Computed values

* sodium tetrachloroberyllate (Na2BeCl4) [Fddd]: r2SCAN bulk elastic modulus 23 GPa
* Ba-Ir-In compound Ba3Ir4In4 [I-43m]: r2SCAN bulk elastic modulus 83 GPa
* CoFeSe4 [P2/m], no spin: r2SCAN bulk elastic modulus 121 GPa
* YNi3 [R-3m]: r2SCAN bulk elastic modulus 144 GPa
* europium diiodide (EuI2) [Pnma]: r2SCAN+rVV10 bulk elastic modulus 20 GPa
* ScNbSb [I4/mmm]: r2SCAN bulk elastic modulus 111 GPa
* Au-In compound Au2In [Pnma]: r2SCAN bulk elastic modulus 80 GPa
* ReNF [Pnma]: r2SCAN bulk elastic modulus 136 GPa
* Mo2ZnN (molybdenum zinc nitride) [P-6m2]: r2SCAN bulk elastic modulus 204 GPa
* Gd2NbB6 (gadolinium niobium boride) [P6/mmm]: PBE bulk elastic modulus 192 GPa
* Na2ZnSe2 (sodium zinc selenide) [Ibam]: r2SCAN+rVV10 bulk elastic modulus 32 GPa
* Y-Pd-In compound YPdIn2 [Cmcm]: r2SCAN bulk elastic modulus 90 GPa
* Ta4Fe5Si3 (tantalum iron silicide) [Amm2], NSP calculation: PBE bulk elastic modulus 246 GPa
* siderite (FeCO3) [R-3c]: r2SCAN bulk elastic modulus 124 GPa [observed: bulk modulus = 117 GPa]
* SrPt [Pm-3m]: r2SCAN bulk elastic modulus 63 GPa
* Pt-Hf-Ga compound Pt2HfGa [P63/mmc]: r2SCAN bulk elastic modulus 201 GPa